DFT results

AlCrS6Sc2 (R3) by r²SCAN shifted to the HSE06 gap => theoretical E_onset − Eg 0.55 eV, lowest photon energy with direct absorption coefficient α_dir ≥ 10 μm⁻¹ 2.83 eV, coefficient of direct absorption for 589 nm light 0.00 per μm, ideal PCE at 0.5 μm absorber thickness (direct transitions only) 8.8 %
InTiF4 (C2/c) by HSE06 => largest unsigned sphere-projected magnetic moment among titanium sites 0.72 Bohr magnetons
KAgCmTe3 (Cmcm) by r²SCAN+rVV10 => formation energy from the elements -1.01 eV/atom
Au4InSc (Cmmm) by r²SCAN => plasma energy 4.95 eV, r.m.s. Fermi speed 6.92 ×10⁵ m/s, λ × ρ0 14.9 ×10⁻¹⁶ Ω m², lowest free-carrier plasma energy 4.53 eV, plasma frequency along the direction where it is highest 5.21 eV, ρλ product along the best axis 13.8 ×10⁻¹⁶ Ω m²
C14H15NO (Pc) by r²SCAN+rVV10 => energy separation ΔE to the next valence band 0.00 eV
RaAl2Sb2O7 (R32) by r²SCAN => me* (∥ ab) 0.62 m0, me* along c 23 m0
CrNiRu (P2_1/m), Mössbauer hyperfine parameters of 99Ru by r²SCAN => Ru Mössbauer shift δ (w.r.t. Ru metal) 0.06 mm/s, ruthenium nuclear quadrupole coupling e²Qq 0.15 mm/s, Ru-site Vzz 1.87 ×10²¹ V/m², EFG asymmetry parameter η at the Ru site 0.19
Cs2HgFeBr6 (I4/mmm) by r²SCAN+U+rVV10 shifted to the HSE06 gap => static index of refraction (electronic only) 2.04, ε_inf 4.17, refractive index at 589 nm 2.27, long-wavelength refractive-index anisotropy 0.253, Δn at 589 nm 0.565, lowest photon energy with direct absorption coefficient α_dir ≥ 1 μm⁻¹ 2.32 eV
TlV3O6(SeO3)2 (P63) by r²SCAN => Tl 6s orbital occupancy per atom 1.9, band center ε_6s − E_VBM of occupied Tl states -2.31 eV, Tl 6p orbital occupancy per atom 0.4, band center ε_6p − E_VBM of occupied Tl states -2.83 eV, V 3d orbital occupancy per atom 2.9, band center ε_3d − E_VBM of occupied V states -3.20 eV
LaNiSi (P-6m2) by r²SCAN => La-site Vzz -13.9 ×10²¹ V/m², EFG asymmetry parameter η at the La site 0.00, magnitude of CQ(La) 69.4 MHz, highest La NQR frequency 14.9 MHz, Ni-site Vzz 3.35 ×10²¹ V/m², EFG asymmetry parameter η at the Ni site 0.00
SrCuIn (P21/m) by r²SCAN => real permittivity ε′ at 633 nm -4.8, imaginary part of the dielectric constant at a wavelength of 633 nm 15
CaCu7O12 (Im-3) by r²SCAN => shear modulus 77.7 GPa, elastic modulus 206 GPa, negative ratio of transverse to axial strain 0.33, ρ_calc 5.99 g/cc, bulk modulus −V(∂P/∂V) 198 GPa, universal anisotropic index 0.00